DFT results

| Compound | Symmetry | Method | Remark | Result |
|---|---|---|---|---|
| Pnma Mg2SiO4(101) on R-3m B6As(01-12) | - | r2SCAN+rVV10 with HSE06 band edges | - | hole barrier from Mg2SiO4 into B6As -2.92 eV; electron barrier from B6As into Mg2SiO4 0.468 eV |
| cubic CaSe(100) on orthorhombic Sc2Te3(001) | - | r2SCAN+rVV10 | - | work of separation 0.410 J m-2; minimum interfacial distance 2.87 Å; interface dipole (ID) -1.12 eV |
| monoclinic BiVO4(11-1)/tetragonal AgTcO4(101) heterojunction, lattice match 2 | - | r2SCAN+rVV10 with HSE06 band edges | - | hole barrier from BiVO4 into AgTcO4 0.406 eV; electron barrier from AgTcO4 into BiVO4 1.03 eV |
| Pnma AlO2H(100) on Pnma ScAlO3(001) | - | r2SCAN+rVV10 | - | work of separation 2.33 J m-2; minimum interfacial distance 1.79 Å; interface dipole (ID) -0.00815 eV |
| cubic ScF3(110) with a hexagonal TaSi2(10-10) overlayer | - | r2SCAN+rVV10 with HSE06 band edges | this method failed a lab check: a barrier's change between two metals on one substrate | n-type Schottky barrier height 1.95 eV; p-type Schottky barrier height 6.84 eV |
| orthorhombic Mo2C(010) on orthorhombic AlGaN2(010) [wurtzite (10-10)] | - | r2SCAN+rVV10 | - | minimum interfacial distance 2.00 Å; interface dipole (ID) 0.341 eV |
| cubic NaBr(100) with a hexagonal AuSn(10-11) overlayer | - | r2SCAN+rVV10 with HSE06 band edges | this method failed a lab check: a barrier's change between two metals on one substrate | n-type Schottky barrier height 2.31 eV; p-type Schottky barrier height 3.03 eV |
| CrB-type YSi | Cmcm | DFT (r2SCAN) | - | shear modulus 70 GPa; modulus of elasticity in tension 168 GPa |
| hexagonal MoS2(0001)/SiO2(101) (P41212) heterojunction | - | r2SCAN+rVV10 with HSE06 band edges | - | hole barrier from MoS2 into SiO2 3.66 eV; electron barrier from SiO2 into MoS2 -2.45 eV |
| antifluorite Mg2Si(111)/rhombohedral RbLaO2(10-14) heterojunction, lattice match 3 | - | r2SCAN+rVV10 with HSE06 band edges | - | hole barrier from Mg2Si into RbLaO2 3.65 eV; electron barrier from RbLaO2 into Mg2Si -0.554 eV |
| ScRh4Si2 | Pnma | DFT (r2SCAN) | - | volume 14.1 Å3/atom |
| cubic ZnS(110)/foordite SnNb2O6(100) heterojunction | - | r2SCAN+rVV10 with HSE06 band edges | - | hole barrier from ZnS into SnNb2O6 0.237 eV; electron barrier from SnNb2O6 into ZnS 1.16 eV |